DFT results

[r2SCAN] amorphous mixed oxide of indium, gallium and zinc in the atomic proportions 2:1:1, In atom (neighbours O at 2.07, 2.08, 2.12 and 2.25 Å; nearest metal Ga at 2.96 Å; 2.14 Å from the defect) with the most spin in its sphere at an O vacancy (charge +1; the missing O was bonded to 2 In and 1 Ga; nearest metals Ga at 1.8 Å, In at 2.1 Å, In at 2.4 Å, In at 2.8 Å and Ga at 3.4 Å) (remark: a learned potential made the glass; this form is never the stable one in HSE06): s-projected atomic spin population (PAW sphere) = 0.064 electrons, on-site p spin magnetisation within the PAW radius = 0.064 electrons, nd↑ − nd↓ in the atom's PAW sphere = 0.010 electrons
[r2SCAN] amorphous InGaZnO4 of low density (5.53 g/cm³), Ga atom (neighbours O at 1.80, 1.91, 1.94 and 1.95 Å; nearest metal Zn at 2.79 Å; 2.25 Å from the defect) at an O vacancy holding two H (charge +1; as two H on metals; the missing O was bonded to 2 In, 1 Ga and 1 Zn; nearest metals Ga at 1.7 Å, Zn at 2.0 Å, In at 2.6 Å, In at 2.9 Å and Ga at 3.1 Å) (remark: a learned potential made the glass; the structure isn't a minimum in HSE06; this form is never the stable one in HSE06): s-projected atomic spin population (PAW sphere) = -0.004 electrons, on-site p spin magnetisation within the PAW radius = 0.002 electrons, nd↑ − nd↓ in the atom's PAW sphere = 0.009 electrons
[r2SCAN] a-GaZnO (Ga:Zn = 1:1), O atom (neighbours Ga at 1.82 Å (which has 4 O), Ga at 1.83 Å (3 O), Zn at 2.19 Å (4 O); 1.87 Å from the defect) at an O vacancy holding one H (charge 0; as H on metal; the missing O was bonded to 1 Ga and 2 Zn; nearest metals Zn at 1.5 Å, Zn at 2.1 Å, Ga at 2.7 Å, Ga at 3.0 Å and Ga at 3.4 Å) (remark: a learned potential made the glass; this form is never the stable one in HSE06): s-projected atomic spin population (PAW sphere) = 0.005 electrons, on-site p spin magnetisation within the PAW radius = 0.064 electrons
[r2SCAN] amorphous In-Zn oxide (In:Zn = 5:1), O atom (neighbours Zn at 1.98 Å (which has 4 O), In at 2.11 Å (4 O), In at 2.19 Å (4 O), In at 2.31 Å (6 O); 2.42 Å from the defect) at an O vacancy (charge +1; the missing O was bonded to 3 In; nearest metals In at 2.0 Å, In at 2.0 Å, In at 2.3 Å, Zn at 3.4 Å and Zn at 3.5 Å) (remark: a learned potential made the glass; it may ionize in a larger cell; this form is never the stable one in HSE06): s-projected atomic spin population (PAW sphere) = 0.011 electrons, on-site p spin magnetisation within the PAW radius = 0.058 electrons
[LAK on r2SCAN geometries] amorphous In-Ga-Zn oxide (In:Ga:Zn = 3:2:1), O atom (neighbours Ga at 1.80 Å (which has 3 O), In at 2.13 Å (6 O), In at 2.61 Å (6 O); 3.09 Å from the defect) at an O vacancy (charge +1; the missing O was bonded to 2 In and 2 Ga; nearest metals Ga at 1.8 Å, Ga at 1.9 Å, In at 2.2 Å, In at 2.4 Å and Ga at 3.5 Å) (remark: a learned potential made the glass; this form is never the stable one in HSE06): s-projected atomic spin population (PAW sphere) = 0.006 electrons, on-site p spin magnetisation within the PAW radius = 0.070 electrons
[LAK on r2SCAN geometries] amorphous In-Zn oxide (In:Zn = 1:2), In atom (neighbours O at 2.03, 2.08 and 2.13 Å; nearest metal Zn at 2.66 Å; 3.22 Å from the defect) with the most spin in its sphere at an O vacancy holding one H (charge 0; as H on metal; the missing O was bonded to 3 Zn; nearest metals Zn at 1.6 Å, Zn at 1.7 Å, Zn at 2.8 Å, Zn at 3.1 Å and In at 3.2 Å) (remark: a learned potential made the glass; this form is never the stable one in HSE06): s-projected atomic spin population (PAW sphere) = 0.062 electrons, on-site p spin magnetisation within the PAW radius = 0.092 electrons, nd↑ − nd↓ in the atom's PAW sphere = 0.011 electrons
[HSE06 on r2SCAN geometries] a-InZnO (In:Zn = 1:1), O atom (neighbours Zn at 1.89 Å (which has 4 O), Zn at 1.90 Å (4 O), In at 2.04 Å (4 O); 3.15 Å from the defect) at an O vacancy (charge +1; the missing O was bonded to 1 In and 3 Zn; nearest metals In at 1.8 Å, Zn at 1.9 Å, Zn at 2.2 Å, Zn at 2.6 Å and Zn at 3.3 Å) (remark: a learned potential made the glass; it may ionize in a larger cell; this form is never the stable one in HSE06): s-projected atomic spin population (PAW sphere) = 0.004 electrons, on-site p spin magnetisation within the PAW radius = 0.046 electrons
[r2SCAN] amorphous In-Ga-Zn oxide (In:Ga:Zn = 1:3:2), O atom (neighbours Ga at 1.80 Å (which has 3 O), Zn at 1.92 Å (4 O), Ga at 1.95 Å (5 O); 2.48 Å from the defect) at an O vacancy (charge +1; the missing O was bonded to 2 In, 1 Ga and 1 Zn; nearest metals In at 1.7 Å, Ga at 1.8 Å, Zn at 2.6 Å, In at 2.6 Å and Ga at 3.7 Å) (remark: a learned potential made the glass; this form is never the stable one in HSE06): s-projected atomic spin population (PAW sphere) = 0.003 electrons, on-site p spin magnetisation within the PAW radius = 0.065 electrons